Calculated properties

With r²SCAN+rVV10 with HSE06 band edges, we obtain for the Al interstitial in hexagonal cadmium(II) selenide (optimal growth conditions for doping, Al at -0.44 eV on a chemical-potential scale where the pure element is 0) (remark: a lower state may be missing; not checked against measurements) a formation energy in the +2 charge state with the Fermi level at the valence band maximum of -0.21 eV. Calculations on a C dopant on an O site in wurtzite zinc monoxide (growth conditions chosen to minimise the dopant's formation energy, chemical potentials of 0 eV (C) and -3.28 eV (O) referenced to the elements) with r²SCAN with HSE06 band edges (remark: not checked against measurements) yield a formation energy in the +2 charge state with the Fermi level at the valence band maximum of 1.87 eV, a formation energy in the +1 charge state with the Fermi level at the valence band maximum of 2.87 eV, a formation energy in the 0 charge state with the Fermi level at the valence band maximum of 4.22 eV, a formation energy in the -1 charge state with the Fermi level at the valence band maximum of 6.42 eV and a defect formation energy at mid-gap of 4.14 eV. Calculations on the Ti interstitial in cubic zinc telluride in F$\bar{4}$3m (optimal growth conditions for doping, Ti at -0.75 eV on a chemical-potential scale where the pure element is 0) with r²SCAN+rVV10 with HSE06 band edges (remark: a lower state may be missing; an unsure finite-size correction; not checked against measurements) yield a formation energy in the +4 charge state with the Fermi level at the valence band maximum of 1.03 eV and a formation energy in the +3 charge state with the Fermi level at the valence band maximum of 0.47 eV. Calculations on a Be dopant on an In site in zinc-blende indium monophosphide in F$\bar{4}$3m (growth conditions chosen to minimise the dopant's formation energy, chemical potentials of -0.22 eV (Be) and -0.22 eV (In) referenced to the elements) with r²SCAN+rVV10 with HSE06 band edges (remark: not checked against measurements) yield a formation energy in the +1 charge state with the Fermi level at the valence band maximum of 1.98 eV, a formation energy in the -1 charge state with the Fermi level at the valence band maximum of 1.30 eV and a defect formation energy at mid-gap of 0.59 eV. With r²SCAN with HSE06 band edges, we obtain for a P dopant on an O site in rhombohedral lead zirconate titanate 50/50 in R3m (Wyckoff position 9b, surrounded by 1 zirconium, 1 titanium and 1 lead atoms at 2.19 Å on average, optimal growth conditions for forming this defect, phosphorus and oxygen chemical potentials of -3.52 and -2.49 eV relative to the pure elements) (remark: not checked against measurements) a formation energy in the +4 charge state with the Fermi level at the valence band maximum of -1.86 eV, a formation energy in the +3 charge state with the Fermi level at the valence band maximum of 0.16 eV, a formation energy in the +2 charge state with the Fermi level at the valence band maximum of 3.25 eV, a formation energy in the +1 charge state with the Fermi level at the valence band maximum of 5.29 eV, a formation energy in the 0 charge state with the Fermi level at the valence band maximum of 7.72 eV and a formation energy in the -1 charge state with the Fermi level at the valence band maximum of 9.37 eV. With r²SCAN with HSE06 band edges, we obtain for interstitial As in ferroelectric LiNbO3 in R3c (in the growth that favours it most, with chemical potentials relative to the elements of 0 eV for As) (remark: a lower state may be missing; not checked against measurements) a formation energy in the +4 charge state with the Fermi level at the valence band maximum of -9.45 eV, a formation energy in the +1 charge state with the Fermi level at the valence band maximum of 2.01 eV and a formation energy in the -1 charge state with the Fermi level at the valence band maximum of 9.66 eV. Calculations on the B interstitial in orthorhombic tritantalum pentanitride in Cmcm (B chemical potential of -1.73 eV relative to its elemental reference) with r²SCAN with HSE06 band edges (remark: a lower state may be missing; not checked against measurements) yield a formation energy in the +3 charge state with the Fermi level at the valence band maximum of -3.41 eV, a formation energy in the -1 charge state with the Fermi level at the valence band maximum of 6.33 eV and a defect formation energy at mid-gap of 0.00 eV. Calculations on the As interstitial in ferroelectric lithium metatantalate in R3c (optimal growth conditions for doping, As at 0 eV on a chemical-potential scale where the pure element is 0) with r²SCAN with HSE06 band edges (remark: a lower state may be missing; an unsure finite-size correction; not checked against measurements) yield a formation energy in the +5 charge state with the Fermi level at the valence band maximum of -11.91 eV.